Calculated properties

We ran r²SCAN+rVV10 on the reaction Si-H* + AlH3(NMe3) → Si-AlH2(NMe3)* + H2 (ligand exchange on a hydrogen-ended surface) on Si(100)-2×1 slab with the dangling bond of every dimer atom saturated by one H (1.18 nm² cell) (remark: its k-points omit Γ, so the gap may be too wide) and found that its post-reaction slab LUMO (vs. vacuum, any volatile product removed) is -2.57 eV.
We ran rev-vdW-DF2 on an ordered monolayer of the alkyne C12H5F17 (R-C≡CH → RCC* + ½ H2, R = 1H,1H,2H,2H-perfluorodecyl) on adsorbate-free Ir(111) surface (3.14 molecules per nm², 2 per cell) (remark: this kind of calculation missed its lab check; such changes were mostly too negative) and found that its overlayer-induced change in work function ΔW is -0.47 eV.
We ran rev-vdW-DF2 on the bimolecular surface reaction of Zn(C2H5)2 and WF6 adsorbates to Zn(C2H5)2F and WF5 adsorbates on the (110) face of tungsten (remark: this method puts whole depositions too far uphill; an adsorbed state has a lower form, perhaps behind a barrier; an adsorbate has partly split) and found that its surface reaction energy ΔE, each adsorbate in its own cell is -1.78 eV.
When the reaction La-O + H2 → La-H + H-O of one molecule with one La-O bond in a-La2O3 (at one 2.31 Å bond picked as typical, with the attacked La bonded to 5 O, and the leaving O to 4 La at angles of 98°, 103° and 124° to the bond) is calculated with rev-vdW-DF2 on r²SCAN+rVV10 geometries (remark: the same calculation in r2SCAN+rVV10 missed its lab check on reaction energies; a learned potential made the glass; other bonds change too; the search is unsure in glasses with a metal; the attacked bond doesn't fully break), the energy of reaction from the separated gas molecule and glass, negative when energetically favored is 0.54 eV.
We ran dielectric-dependent range-separated hybrid r²SCAN on Sc adsorbed on free-standing single-layer 2H-MoSe2 (remark: such values missed their lab check) and found that its charge-state transition level (2+/+) referenced to the VBM is 0.53 eV, its charge-state transition level (2+/+) under the CBM is 1.91 eV and its absolute (+2/+1) transition level (vacuum level = 0) is -5.46 eV.
We ran harmonic transition-state theory on optB88-vdW//rev-vdW-DF2 on the reaction MoHCp2* → MoH(Cp)* + (Cp)* on Mo(111) (remark: the same calculation in rev-vdW-DF2 missed its lab check on barriers; an adsorbate's ring lies on the surface, and has nearly left its metal) and found that its log10 of the rate constant of the forward reaction in s⁻¹ at 200 °C is 9.7, its log10 of the rate constant of the forward reaction in s⁻¹ at 300 °C is 10.2 and its log10 of the rate constant of the forward reaction in s⁻¹ at 400 °C is 10.6.
We ran binary-encounter-Bethe (BEB) theory on G0W0 levels//ωB97X-D3(BJ) on gaseous CoCp(vtms) (name: (cyclopentadienyl)(vinyltrimethylsilane)cobalt) (remark: not checked against measurements) and found that its Maxwellian electron-impact ionization rate coefficient at Te = 2 eV is 1.3e-15 m³/s, its Maxwellian electron-impact ionization rate coefficient at Te = 3 eV is 8.6e-15 m³/s, its Maxwellian electron-impact ionization rate coefficient at Te = 5 eV is 4.9e-14 m³/s and its Maxwellian electron-impact ionization rate coefficient at Te = 10 eV is 2.4e-13 m³/s.
When a pair made of O-site N and Si-site P in hafnon (hafnium silicate) (charge -1, spin 1/2, about C1 symmetry, nucleus: O with 1 Si at 1.61 Å and 2 Hf at 2.17 to 2.18 Å, 2.17 Å from the atom with the most spin) is calculated with DD-PBE0 on HSE06 geometries (remark: this charge is never the stable one; the sign means little, as η is near 1), the CQ(¹⁷O) is 2.78 MHz.
We ran HSE06 on a pair made of O-site F and O-site F in ferroelectric orthorhombic hafnium oxide (charge +1, spin 1/2, on the O site with 3 Hf at a mean 2.10 Å and the O site with 3 Hf at a mean 2.10 Å, about C1 symmetry, nucleus: Hf with 7 O at 2.06 to 2.23 Å, 3.33 Å from the atom with the most spin) (remark: hardly checked against measurements for such a metal; this charge is never the stable one; the electron may be partly the host's own; the orbital term is left out, and may be large; the isotropic part lacks core polarization) and found that its hafnium-177 hyperfine interaction tensor eigenvalue closest to zero is -5.92 MHz, its ¹⁷⁷Hf principal hyperfine coupling constant (middle by magnitude) is -11.4 MHz and its principal component of A(¹⁷⁷Hf) with the largest absolute value is -12.2 MHz.
When the etch step (*Ge)2GeBr2 + HCl(g) → (*Ge)GeBr2Cl + *GeH (HCl breaking the Ge-Ge back bond; once the site has reacted with 1 Br2) on Br-Ge(100) surface (2×1, 1 Br on each dimer atom) (1.28 nm² cell) is calculated with transition-state theory on RPBE//r²SCAN+rVV10 (remark: r2SCAN+rVV10 missed its lab check on barriers; includes the strain of a crowded layer; one ligand starts as a bridge to another atom; other bonds change too), the log10 of the elementary-step rate per free surface site in s⁻¹ from the gas at p = 1 Torr and T = 25 °C is -16.2, the log10 of the elementary-step rate per free surface site in s⁻¹ from the gas at p = 1 Torr and T = 250 °C is -7.9 and the log10 of the elementary-step rate per free surface site in s⁻¹ from the gas at p = 1 Torr and T = 600 °C is -3.4.
When the reaction TiCpCl3* → Ti(cyclo[CCHCHCHCH])Cl3* + H* on Al-terminated Al3Ti(110) precovered with 5.0 C2H5 per nm² (1.4 nm² cell) is calculated with rev-vdW-DF2 (remark: the layer rearranges into a higher form than its reference, and a lower one may exist), the length of the breaking C-H bond in the transition state is 1.58 Å, the ν_imag of the transition state (magnitude, slab frozen) is 1221 cm^-1 and the ZPE(TS) − ZPE(reactant state) is -0.19 eV.
We ran transition-state theory on r²SCAN+rVV10 with PBEsol's prefactor on a single Ru adatom at an A step (with a square microfacet), with Cu in every third site of its edge, of Ru(0001) (remark: this method missed its lab check on barriers; the program warned about an electronic state; the slab's magnetism may be an artefact; the added element's arrangement is assumed) and found that its intralayer hop rate per path on the terrace, 25 °C is 19 s⁻¹.
We ran r²SCAN ΔSCF on an In atom (with a share of the trapped electrons; neighbours O at 2.14, 2.20, 2.33, 2.37 and 2.43 Å; nearest metal Zn at 2.90 Å; 1.94 Å from the defect) at an O vacancy (charge 0; the missing O was bonded to 2 In and 2 Zn; nearest metals Zn at 1.7 Å, In at 1.9 Å, In at 2.3 Å, Zn at 2.3 Å and Zn at 2.9 Å) in amorphous In-Zn oxide (In:Zn = 1:5) (remark: not checked against measurements; a learned potential made the glass; it may ionize in a larger cell) and found that its In 3d core-level shift (CLS) from the mean In binding energy in the pristine film is -0.37 eV.
We ran r2SCAN on a pair made of a N substitutional and a Sn substitutional in diamond (carbon) (charge 0, Cs symmetry) and found that its average distance between the defect N atom and 2 neighboring C atoms is 1.405 Å and its net μ_spin is 1 μB.
We ran HISS + transition-state theory with r²SCAN prefactors on H interstitial in amorphous In-Ga-Zn-O (In:Ga:Zn = 5:1:6) (162-atom sample no. 5) (remark: a learned potential made the glass; the activation energy is too high, to judge by measurements) and found that its log10(D [cm²/s]) (q = +1, T = 100 °C) is -16.1.
When interstitial In in zinc-blende InP in F-43m (net spin 1 μB at charge +2 and 0 μB at charge +1) is calculated with HISS + one-dimensional multiphonon theory with HSE06 coupling (remark: other routes probably dominate; such values missed their lab check badly, and real capture can be far faster), the σn(T = 300 K) for direct multiphonon capture of an electron at a defect of charge +2 is 3.2e-18 cm².
When an O atom (bonded to 1 In, 2 Ga and 1 Zn; to 2 Ga and 1 Zn without the defect; 2.40 Å from the defect) at interstitial H (charge -1; as H on metal; nearest metals Ga at 1.7 Å, Zn at 1.8 Å, Zn at 2.3 Å, Ga at 2.4 Å and Ga at 3.5 Å) in a-In–Ga–Zn–O with cation ratio In:Ga:Zn = 1:1:2 is calculated with HSE06 on r²SCAN geometries (remark: such values missed their lab check; a learned potential made the glass; usually not the lowest form at this charge), the oxygen-17 quadrupolar coupling C_Q is 2.03 MHz.
When the wet chemical oxidation of the Si-Ge bond in SiGe (cluster model Si(OH)F2-GeH3) by aqueous H2O2 (3 further explicit waters, etchant at 1 mol/L, multistep oxidation) is calculated with ωB97M-V/SMD//B3LYP-D4 (remark: this method missed its lab check; ωB97M-V's barriers for Ge and SiGe are far above those from measured etch rates), the maximum Gibbs energy rise from the reactants or any minimum to a later transition state at 25 °C is 69.7 kJ mol⁻¹, the decadic logarithm of the Eyring–Polanyi rate per bond in s⁻¹ at 25 °C with etchant at 1 mol dm⁻³ is 0.6 and the log10 of the dilute-limit bimolecular TST rate constant per bond in M⁻¹ s⁻¹ at 25 °C is 0.6.
We ran harmonic transition-state theory on optB88-vdW//rev-vdW-DF2 on the reaction Si3H8* → SiH3SiHSiH3* + H* on Si-terminated tetragonal WSi2(112) precovered with 14.5 Si per nm² (1.24 nm² cell) (remark: the same calculation in rev-vdW-DF2 missed its lab check on clean surfaces' barriers; the surface itself rearranges; the layer rearranges into a lower form than its reference; an adsorbed state may be short-lived; the search may have missed a lower arrangement of the layer) and found that its log10 of the rate constant of the forward reaction in s⁻¹ at 200 °C is 8.4, its log10 of the rate constant of the forward reaction in s⁻¹ at 300 °C is 9.0 and its log10 of the rate constant of the forward reaction in s⁻¹ at 400 °C is 9.5.
We ran ωB97M-V/SMD//B3LYP-D4 with no outer waters on [WO(H3SiO4)(OH)2(H2O)2](aq) (distorted octahedral, doublet, ligand bound by 1 O, protonated at O ×3; ligand, in any protonation state: silicate) and found that its highest occupied MO energy is -7.723 eV, its E_LUMO (possibly a diffuse state) is 0.515 eV, its continuum solvation energy is -226.5 kJ mol⁻¹ and its dipole moment μ is 19.03 D.
We ran ωB97X-D3(BJ) on the product complex of the gas-phase ligand exchange Al(CH3CH(CH3)O)(CH3)2 + GeH4 → AlH(CH3)2 + GeH3OCH(CH3)2 (singlet) and found that its entropy change from the isolated reactants at 298 K and 1 bar is -176.7 J/(mol K) and its sum of Hirshfeld atomic charges Σq over the fragment from reactant 1 is -0.07 e.
We ran RPBE on r²SCAN geometries on diffusion of interstitial Pd in niobium disilicide in P6_222 (remark: not checked against measurements) and found that its energy barrier for migration parallel to [100] is 1.22 eV, its barrier to long-range 3D migration is 1.58 eV and its solution energy at the highest saddle point, relative to bulk Pd is 3.82 eV.
We ran PBEsol on Pt segregant at the Σ11 (113)[1-10] STGB in fcc Rh (one solute atom per 0.84 nm²) (remark: only its sign in r2SCAN was checked against measurements) and found that its solute-induced change in the work of separation per solute atom in the Rice-Wang model, lowest-energy site on either fracture surface (negative = embrittling) is -0.24 eV.
We ran DD-r²SCAN on Hf on Ga's site next to Li on Ga's site in β-Ga2O3 in C2/m (in its lowest form at each charge) (remark: its two charges lie on unlike sites or axes; not checked against measurements) and found that its charge-state transition level (+/0) referenced to the VBM is 1.66 eV, its d(ET − EV)/dp, +1/0 level is 3 meV/GPa and its d(EC − ET)/dp, +1/0 level is 42 meV/GPa.
When an O vacancy with added 2 H near the interface of amorphous Al2O3 on SnO(001) (2.7 Å into the SnO from interface 1) is calculated with TASK (remark: one site in one model; shallow levels aren't counted; the passivant doesn't stay bonded at the defect; includes a wider rearrangement of the stack), the q(EF = E_VBM), SnO is 3 e and the q (EF at SnO CBM) is 2 e.
When the product complex of the gas-phase ligand exchange TaH(CH3)3Cl + SiH4 → TaH2(CH3)3 + SiH3Cl (singlet) is calculated with ωB97X-D3(BJ), the length of the Ta–Cl bond that is cleaved in the reaction is 3.97 Å, the Mayer bond order of the Ta–Cl bond broken in the reaction is 0.06, the length of the Si–H bond that is cleaved in the reaction is 1.74 Å, the Mayer bond order of the Si–H bond broken in the reaction is 0.34, the Ta–H distance (bond formed in the reaction) is 1.81 Å and the Mayer bond order for the tantalum–hydrogen bond established in the course of the reaction is 0.59.
We ran ωB97M-V/SMD//B3LYP-D4 on the aqueous cleavage of the Si-C bond of SiF3-CH2Cl (a cluster model of a low-k film, as made or after a plasma) by OH⁻ (3 further explicit waters, etchant at 1 mol/L, associative path) (remark: this method missed its lab check) and found that its complexation free energy at 25 °C (reactant complex minus separated reactants) is 31.6 kJ mol⁻¹, its Gibbs free energy of the first intermediate (adduct) relative to the separated reactants at 25 °C is -70.2 kJ mol⁻¹, its Gibbs free energy change ΔG on going from the separated reactants to the second TS (Si–O bond formation) at 25 °C is -41.1 kJ mol⁻¹, its second-intermediate free energy referenced to the free reactants (adduct, 25 °C) is -44.5 kJ mol⁻¹, its Gibbs energy of the third transition state relative to the separated reactants (Si-C breaking and H transfer, 25 °C) is 55.2 kJ mol⁻¹ and its ΔG(separated reactants → product complex) at 25 °C is -173.2 kJ mol⁻¹.
When a Ga atom (bonded to 5 O; 2.71 Å from the defect) at interstitial H (charge -1; as a hydroxyl; nearest metals Ga at 2.6 Å, Ga at 2.6 Å, Ga at 2.7 Å, Ga at 2.8 Å and Ga at 3.0 Å) in amorphous indium gallium oxide with an atomic In:Ga ratio of 1:5 is calculated with HSE06 on r²SCAN geometries (remark: such values missed their lab check; a learned potential made the glass; metals trap two of the electrons, and in HSE06 such forms are almost never as stable as charge +1; includes a lasting rearrangement of the glass), the ⁷¹Ga quadrupole coupling C_Q (eQV_zz/h) is -16.0 MHz.
We ran DD-PBE0 on r²SCAN geometries on an extra Au atom in fluorosilicate glass (SiOF) with 7% F (Fermi level at mid-gap) (remark: not checked against measurements; the glass is a bond-switching model) and found that its charge state with the lowest formation energy is 1 e.
When Fe(C6H4NS)(C5H5) (solid) (molecular crystal, space group Pnma, 4 formula units per primitive cell) is calculated with rev-vdW-DF2 (remark: this method missed its lab check on differences between like compounds; melting and decomposition are ignored; this method overstates metal-organics' vapor pressures, on average over tenfold; this functional's sublimation energies depend on the pseudopotentials), the log10 of the 25 °C saturation vapor pressure in Pa is -2.1, the log10 of the 75 °C saturation vapor pressure in Pa is 0.5, the log10 of the 125 °C saturation vapor pressure in Pa is 2.4, the log10 of the 175 °C saturation vapor pressure in Pa is 3.9 and the T_sub at a vapor pressure of 1 Torr is 390 K.
We ran LC-ωPBE-D3(BJ)/SMD//B3LYP-D4 on the aqueous cleavage of the Sn-O bond of Sn(OH)3-OIn(OH)2(H2O) (a cluster model of an oxide of In, Ga, Zn or Sn, such as IGZO or ITO) by oxalic acid (3 further explicit waters, etchant at 1 mol/L, a path on which the metal first binds the new group) (remark: this method missed its lab check; the metal has fewer neighbors than in many solids, so may react far more easily than its film; the metal may hold too few waters; ωB97M-V's barriers on metals are below measured ones; forms with a further bridge, which can be much lower, were left out) and found that its decadic logarithm of the Eyring–Polanyi rate per bond in s⁻¹ at 25 °C with etchant at 1 mol dm⁻³ is -0.1.
We ran LAK on r²SCAN geometries on an O atom (bonded to 2 Ga and 1 Zn at 1.81 to 2.03 Å) in a-In–Ga–Zn–O with cation ratio In:Ga:Zn = 3:2:1 (defect-free, quenched sample 8) (remark: such values missed their lab check; a learned potential made the glass) and found that its oxygen-17 quadrupolar coupling C_Q is 4.85 MHz.